{"formula": "NaIn4Br5", "sg": "Amm2", "xc": "G0W0 from r2SCAN", "calculated excess of the least direct gap over the band gap by G0W0, before the exciton [eV]": 0.04}
{"formula": "potassium beryllium arsenide (K4BeAs2)", "sg": "R-3m", "xc": "G0W0 from r2SCAN", "calculated excess of the least direct gap over the band gap by G0W0, before the exciton [eV]": 0.02}
{"formula": "gamma-LiBO2", "xc": "G0W0 from r2SCAN", "calculated excess of the least direct gap over the band gap by G0W0, before the exciton [eV]": 0.09}
{"formula": "Rb2SbBrCl4", "sg": "P1", "xc": "G0W0 from r2SCAN", "calculated excess of the least direct gap over the band gap by G0W0, before the exciton [eV]": 0.21}
{"formula": "potassium sodium aluminum fluoride (K2NaAlF6)", "sg": "Fm-3m", "xc": "G0W0 from r2SCAN", "calculated excess of the least direct gap over the band gap by G0W0, before the exciton [eV]": 0.00}
{"formula": "potassium aluminum oxide (KAl9O14)", "sg": "P21/c", "xc": "G0W0 from r2SCAN", "calculated excess of the least direct gap over the band gap by G0W0, before the exciton [eV]": 0.02}
{"formula": "double perovskite Ca3TeO6", "xc": "G0W0 from r2SCAN", "calculated excess of the least direct gap over the band gap by G0W0, before the exciton [eV]": 0.30}
{"formula": "LaH2Br", "sg": "R-3m", "xc": "G0W0 from r2SCAN", "calculated excess of the least direct gap over the band gap by G0W0, before the exciton [eV]": 0.12}
{"formula": "KAsO3", "sg": "Pbcm", "xc": "G0W0 from r2SCAN", "calculated excess of the least direct gap over the band gap by G0W0, before the exciton [eV]": 0.00}
{"formula": "rubidium aluminum oxide (RbAlO2)", "sg": "Fd-3m", "xc": "G0W0 from r2SCAN", "calculated excess of the least direct gap over the band gap by G0W0, before the exciton [eV]": 0.00}
{"formula": "Li2BeH4", "sg": "R-3", "xc": "G0W0 from r2SCAN", "calculated excess of the least direct gap over the band gap by G0W0, before the exciton [eV]": 0.08}
{"formula": "CaBeSiO4", "sg": "P-1", "xc": "G0W0 from r2SCAN", "calculated excess of the least direct gap over the band gap by G0W0, before the exciton [eV]": 0.03}
{"formula": "Th2YSiN5", "sg": "P-4c2", "xc": "G0W0 from r2SCAN", "calculated excess of the least direct gap over the band gap by G0W0, before the exciton [eV]": 0.00}
{"formula": "Cs2HBr", "sg": "P4/mmm", "xc": "G0W0 from r2SCAN", "calculated excess of the least direct gap over the band gap by G0W0, before the exciton [eV]": 0.41}
{"formula": "rubidium bismuth fluoride (RbBiF6)", "sg": "Fm-3m", "xc": "G0W0 from r2SCAN", "calculated excess of the least direct gap over the band gap by G0W0, before the exciton [eV]": 0.00}
{"formula": "Mg2IrH5", "sg": "Cmcm", "xc": "G0W0 from r2SCAN", "calculated excess of the least direct gap over the band gap by G0W0, before the exciton [eV]": 0.04}
{"formula": "LiAlS2", "sg": "I-42d", "xc": "G0W0 from r2SCAN", "calculated excess of the least direct gap over the band gap by G0W0, before the exciton [eV]": 0.00}
{"formula": "orthorhombic SrSnO3", "sg": "Pnma", "xc": "G0W0 from r2SCAN", "calculated excess of the least direct gap over the band gap by G0W0, before the exciton [eV]": 0.06}
{"formula": "MgK2GeS4", "sg": "I-42m", "xc": "G0W0 from r2SCAN", "calculated excess of the least direct gap over the band gap by G0W0, before the exciton [eV]": 0.00}
{"formula": "KPH2", "sg": "P21/m", "xc": "G0W0 from r2SCAN", "calculated excess of the least direct gap over the band gap by G0W0, before the exciton [eV]": 0.00}
{"formula": "NaSH", "sg": "P21/m", "xc": "G0W0 from r2SCAN", "calculated excess of the least direct gap over the band gap by G0W0, before the exciton [eV]": 0.00}
{"formula": "TiNBr", "sg": "Pca21", "xc": "G0W0 from r2SCAN", "calculated excess of the least direct gap over the band gap by G0W0, before the exciton [eV]": 0.02}
{"formula": "Ti2MgN2Cl4", "sg": "C2/m", "xc": "G0W0 from r2SCAN", "calculated excess of the least direct gap over the band gap by G0W0, before the exciton [eV]": 0.07}
{"formula": "sodium barium technetium hydride (NaBa2TcH6)", "sg": "Fm-3m", "xc": "G0W0 from r2SCAN", "calculated excess of the least direct gap over the band gap by G0W0, before the exciton [eV]": 0.27}
{"formula": "CsRbS", "sg": "P4/nmm", "xc": "G0W0 from r2SCAN", "calculated excess of the least direct gap over the band gap by G0W0, before the exciton [eV]": 0.00}
{"formula": "yttrium indium chloride (YInCl4)", "sg": "P2/c", "xc": "G0W0 from r2SCAN", "calculated excess of the least direct gap over the band gap by G0W0, before the exciton [eV]": 0.14}
{"formula": "Na3Mg2PBr4", "sg": "R-3m", "xc": "G0W0 from r2SCAN", "calculated excess of the least direct gap over the band gap by G0W0, before the exciton [eV]": 0.15}
{"formula": "K2Cl2O6", "sg": "P21/m", "xc": "G0W0 from r2SCAN", "calculated excess of the least direct gap over the band gap by G0W0, before the exciton [eV]": 0.00}
{"formula": "Na2Ca3Si3O10", "sg": "C2/c", "xc": "G0W0 from r2SCAN", "calculated excess of the least direct gap over the band gap by G0W0, before the exciton [eV]": 0.10}
{"formula": "cesium thallium chloride (CsTlCl2)", "sg": "Fm-3m", "xc": "G0W0 from r2SCAN", "calculated excess of the least direct gap over the band gap by G0W0, before the exciton [eV]": 0.33}
{"formula": "Ag2PdCl5", "sg": "P-1", "xc": "G0W0 from r2SCAN", "calculated excess of the least direct gap over the band gap by G0W0, before the exciton [eV]": 0.04}
{"formula": "CdI2-type MgBr2", "xc": "G0W0 from r2SCAN", "calculated excess of the least direct gap over the band gap by G0W0, before the exciton [eV]": 0.00}